Calculated properties

compound	case	functional	remark	log10 of the permeability in mol/(m s Pa) (dilute gas, 25 °C, median over 5 cells)	log10 of the permeability in mol/(m s Pa) (dilute gas, 200 °C, median over 5 cells)	log10 of the permeability in mol/(m s Pa) (dilute gas, 400 °C, median over 5 cells)	log10 of the permeability in mol/(m s Pa) (dilute gas, 900 °C, median over 5 cells)
SiO2 in a low-density amorphous state	one CO molecule	transition-state theory on PBE0-D3(BJ) on r2SCAN+rVV10 geometries	not checked against measurements; the glass is a bond-switching model; uncertain by an order of magnitude or more; a real film may be far more permeable	-13.7	-13.9	-13.9	-13.9